Compound  Symmetry  Case  Method  Remark  Result
Li2MnVP2O8  No. 11  temperature: 300, mass of: Li, mass: 1.0  Boltzmann equation in r2SCAN, with Li's mass set to 1  without scattering by spins  orientation-averaged phonon thermal conductivity at room temperature from the Boltzmann transport equation using r²SCAN and a modified mass for one element 4.68 W m-1 K-1; phonon thermal conductivity κph in the highest-κ direction at room temperature, from the Boltzmann equation with r2SCAN and a modified mass for one element 5.28 W m-1 K-1; smallest principal component of the lattice thermal conductivity tensor at room temperature from the Boltzmann transport equation with r²SCAN and a modified mass for one element 3.83 W m-1 K-1; r2SCAN-BTE phonon thermal conductivity anisotropy factor (highest/lowest direction) at room temperature after changing the atomic mass of one element 1.38; κ_lat (avg., isotopically pure, 300 K, r2SCAN-BTE, mass of one element modified) 4.68 W m-1 K-1; κL along a at room temperature (BTE, r2SCAN, one element's mass modified) 4.92 W m-1 K-1
Ba3Hf2O7  I4/mmm  temperature: 300, grain: 20, mass of: Hf, mass: 91.2  Boltzmann equation in r2SCAN, with Hf's mass set to 91.2  -  orientation-averaged phonon thermal conductivity at room temperature from the Boltzmann transport equation using r²SCAN and a modified mass for one element 4.19 W m-1 K-1; phonon thermal conductivity κph in the highest-κ direction at room temperature, from the Boltzmann equation with r2SCAN and a modified mass for one element 4.97 W m-1 K-1; smallest principal component of the lattice thermal conductivity tensor at room temperature from the Boltzmann transport equation with r²SCAN and a modified mass for one element 2.63 W m-1 K-1; r2SCAN-BTE phonon thermal conductivity anisotropy factor (highest/lowest direction) at room temperature after changing the atomic mass of one element 1.89; κ_lat (avg., isotopically pure, 300 K, r2SCAN-BTE, mass of one element modified) 4.20 W m-1 K-1; mean relative phonon linewidth at room temperature (BTE, r2SCAN, one element's mass changed) 3.01 %
aragonite-type SrCO3  -  temperature: 300, mass of: Sr, mass: 207.2  Boltzmann equation in r2SCAN, with Sr's mass set to 207.2  -  orientation-averaged phonon thermal conductivity at room temperature from the Boltzmann transport equation using r²SCAN and a modified mass for one element 2.85 W m-1 K-1; phonon thermal conductivity κph in the highest-κ direction at room temperature, from the Boltzmann equation with r2SCAN and a modified mass for one element 2.90 W m-1 K-1; smallest principal component of the lattice thermal conductivity tensor at room temperature from the Boltzmann transport equation with r²SCAN and a modified mass for one element 2.77 W m-1 K-1; r2SCAN-BTE phonon thermal conductivity anisotropy factor (highest/lowest direction) at room temperature after changing the atomic mass of one element 1.05; κ_lat (avg., isotopically pure, 300 K, r2SCAN-BTE, mass of one element modified) 2.90 W m-1 K-1; mean relative phonon linewidth at room temperature (BTE, r2SCAN, one element's mass changed) 3.39 %
BaGe2O5  No. 64  temperature: 300, mass of: Ba, mass: 87.6  Boltzmann equation in r2SCAN, with Ba's mass set to 87.6  -  orientation-averaged phonon thermal conductivity at room temperature from the Boltzmann transport equation using r²SCAN and a modified mass for one element 5.20 W m-1 K-1; phonon thermal conductivity κph in the highest-κ direction at room temperature, from the Boltzmann equation with r2SCAN and a modified mass for one element 7.11 W m-1 K-1; smallest principal component of the lattice thermal conductivity tensor at room temperature from the Boltzmann transport equation with r²SCAN and a modified mass for one element 2.68 W m-1 K-1; r2SCAN-BTE phonon thermal conductivity anisotropy factor (highest/lowest direction) at room temperature after changing the atomic mass of one element 2.65; κ_lat (avg., isotopically pure, 300 K, r2SCAN-BTE, mass of one element modified) 5.24 W m-1 K-1; mean relative phonon linewidth at room temperature (BTE, r2SCAN, one element's mass changed) 1.72 %
ScAl3N4 (scandium aluminum nitride)  No. 8  temperature: 300, mass of: Sc, mass: 88.9  Boltzmann equation in r2SCAN, with Sc's mass set to 88.9  -  orientation-averaged phonon thermal conductivity at room temperature from the Boltzmann transport equation using r²SCAN and a modified mass for one element 69.49 W m-1 K-1; phonon thermal conductivity κph in the highest-κ direction at room temperature, from the Boltzmann equation with r2SCAN and a modified mass for one element 90.75 W m-1 K-1; smallest principal component of the lattice thermal conductivity tensor at room temperature from the Boltzmann transport equation with r²SCAN and a modified mass for one element 58.08 W m-1 K-1; r2SCAN-BTE phonon thermal conductivity anisotropy factor (highest/lowest direction) at room temperature after changing the atomic mass of one element 1.56; κ_lat (avg., isotopically pure, 300 K, r2SCAN-BTE, mass of one element modified) 69.52 W m-1 K-1; mean relative phonon linewidth at room temperature (BTE, r2SCAN, one element's mass changed) 0.30 %
PbBaTeO6  No. 149  temperature: 300, grain: 20, mass of: Pb, mass: 72.6  Boltzmann equation in r2SCAN, with Pb's mass set to 72.6  -  orientation-averaged phonon thermal conductivity at room temperature from the Boltzmann transport equation using r²SCAN and a modified mass for one element 4.11 W m-1 K-1; phonon thermal conductivity κph in the highest-κ direction at room temperature, from the Boltzmann equation with r2SCAN and a modified mass for one element 4.67 W m-1 K-1; smallest principal component of the lattice thermal conductivity tensor at room temperature from the Boltzmann transport equation with r²SCAN and a modified mass for one element 2.99 W m-1 K-1; r2SCAN-BTE phonon thermal conductivity anisotropy factor (highest/lowest direction) at room temperature after changing the atomic mass of one element 1.56; κ_lat (avg., isotopically pure, 300 K, r2SCAN-BTE, mass of one element modified) 4.13 W m-1 K-1; mean relative phonon linewidth at room temperature (BTE, r2SCAN, one element's mass changed) 1.45 %
rock-salt MgS  No. 225  temperature: 300, mass of: S, mass: 71.0  Boltzmann equation in r2SCAN, with S's mass set to 71  -  orientation-averaged phonon thermal conductivity at room temperature from the Boltzmann transport equation using r²SCAN and a modified mass for one element 16.48 W m-1 K-1; phonon thermal conductivity κph in the highest-κ direction at room temperature, from the Boltzmann equation with r2SCAN and a modified mass for one element 16.48 W m-1 K-1; smallest principal component of the lattice thermal conductivity tensor at room temperature from the Boltzmann transport equation with r²SCAN and a modified mass for one element 16.48 W m-1 K-1; r2SCAN-BTE phonon thermal conductivity anisotropy factor (highest/lowest direction) at room temperature after changing the atomic mass of one element 1.00; κ_lat (avg., isotopically pure, 300 K, r2SCAN-BTE, mass of one element modified) 16.93 W m-1 K-1; mean relative phonon linewidth at room temperature (BTE, r2SCAN, one element's mass changed) 2.22 %
Zn2Ge2AsP3  No. 5  temperature: 300, grain: 50, mass of: As, mass: 31.0  Boltzmann equation in r2SCAN+rVV10, with As's mass set to 31  -  orientation-averaged phonon thermal conductivity at room temperature from the Boltzmann transport equation using r²SCAN and a modified mass for one element 38.64 W m-1 K-1; phonon thermal conductivity κph in the highest-κ direction at room temperature, from the Boltzmann equation with r2SCAN and a modified mass for one element 40.50 W m-1 K-1; smallest principal component of the lattice thermal conductivity tensor at room temperature from the Boltzmann transport equation with r²SCAN and a modified mass for one element 36.36 W m-1 K-1; r2SCAN-BTE phonon thermal conductivity anisotropy factor (highest/lowest direction) at room temperature after changing the atomic mass of one element 1.11; κ_lat (avg., isotopically pure, 300 K, r2SCAN-BTE, mass of one element modified) 42.36 W m-1 K-1; mean relative phonon linewidth at room temperature (BTE, r2SCAN, one element's mass changed) 0.63 %
Mg2ZnS3 (magnesium zinc sulfide)  No. 36  temperature: 300, mass of: Zn, mass: 24.3  Boltzmann equation in r2SCAN+rVV10, with Zn's mass set to 24.3  -  orientation-averaged phonon thermal conductivity at room temperature from the Boltzmann transport equation using r²SCAN and a modified mass for one element 27.52 W m-1 K-1; phonon thermal conductivity κph in the highest-κ direction at room temperature, from the Boltzmann equation with r2SCAN and a modified mass for one element 28.84 W m-1 K-1; smallest principal component of the lattice thermal conductivity tensor at room temperature from the Boltzmann transport equation with r²SCAN and a modified mass for one element 25.34 W m-1 K-1; r2SCAN-BTE phonon thermal conductivity anisotropy factor (highest/lowest direction) at room temperature after changing the atomic mass of one element 1.14; κ_lat (avg., isotopically pure, 300 K, r2SCAN-BTE, mass of one element modified) 28.73 W m-1 K-1; mean relative phonon linewidth at room temperature (BTE, r2SCAN, one element's mass changed) 0.71 %
BaTi4O9 (barium titanium oxide)  No. 59  temperature: 300, mass of: Ba, mass: 6.0  Boltzmann equation in r2SCAN, with Ba's mass set to 6  -  orientation-averaged phonon thermal conductivity at room temperature from the Boltzmann transport equation using r²SCAN and a modified mass for one element 3.40 W m-1 K-1; phonon thermal conductivity κph in the highest-κ direction at room temperature, from the Boltzmann equation with r2SCAN and a modified mass for one element 4.63 W m-1 K-1; smallest principal component of the lattice thermal conductivity tensor at room temperature from the Boltzmann transport equation with r²SCAN and a modified mass for one element 2.76 W m-1 K-1; r2SCAN-BTE phonon thermal conductivity anisotropy factor (highest/lowest direction) at room temperature after changing the atomic mass of one element 1.68; κ_lat (avg., isotopically pure, 300 K, r2SCAN-BTE, mass of one element modified) 3.41 W m-1 K-1; mean relative phonon linewidth at room temperature (BTE, r2SCAN, one element's mass changed) 4.00 %
chalcopyrite MgSiAs2  No. 122  temperature: 300, mass of: Mg, mass: 112.4  Boltzmann equation in r2SCAN, with Mg's mass set to 112.4  -  orientation-averaged phonon thermal conductivity at room temperature from the Boltzmann transport equation using r²SCAN and a modified mass for one element 10.40 W m-1 K-1; phonon thermal conductivity κph in the highest-κ direction at room temperature, from the Boltzmann equation with r2SCAN and a modified mass for one element 10.78 W m-1 K-1; smallest principal component of the lattice thermal conductivity tensor at room temperature from the Boltzmann transport equation with r²SCAN and a modified mass for one element 9.62 W m-1 K-1; r2SCAN-BTE phonon thermal conductivity anisotropy factor (highest/lowest direction) at room temperature after changing the atomic mass of one element 1.12; κ_lat (avg., isotopically pure, 300 K, r2SCAN-BTE, mass of one element modified) 10.86 W m-1 K-1; mean relative phonon linewidth at room temperature (BTE, r2SCAN, one element's mass changed) 0.72 %
MgHg2Te3 (magnesium mercury telluride)  No. 9  temperature: 300, mass of: Hg, mass: 65.4  Boltzmann equation in r2SCAN+rVV10, with Hg's mass set to 65.4  -  orientation-averaged phonon thermal conductivity at room temperature from the Boltzmann transport equation using r²SCAN and a modified mass for one element 0.79 W m-1 K-1; phonon thermal conductivity κph in the highest-κ direction at room temperature, from the Boltzmann equation with r2SCAN and a modified mass for one element 0.82 W m-1 K-1; smallest principal component of the lattice thermal conductivity tensor at room temperature from the Boltzmann transport equation with r²SCAN and a modified mass for one element 0.75 W m-1 K-1; r2SCAN-BTE phonon thermal conductivity anisotropy factor (highest/lowest direction) at room temperature after changing the atomic mass of one element 1.09; κ_lat (avg., isotopically pure, 300 K, r2SCAN-BTE, mass of one element modified) 0.79 W m-1 K-1; mean relative phonon linewidth at room temperature (BTE, r2SCAN, one element's mass changed) 4.62 %